HSE predicts that O6 Rb2 Sn1 Te1 (space group R3, rhombohedral) (on the lattice of K2SnTeO6) has a calculated electronic band gap of 4.50 eV.
DFT-LDA gives Cl5 Ga1 H2 (space group P1, triclinic) an average electron effective mass of 0.86 mₑ.
DD-RSH-CAM predicts that Bi1 O6 Sb1 Sr2 (space group R-3, rhombohedral) (at 4 GPa) has a calculated electronic band gap of 4.23 eV.
MS0 gives Mo3 V5 (space group Cmmm, orthorhombic) a mean atomic volume of 14.1 Å³/atom.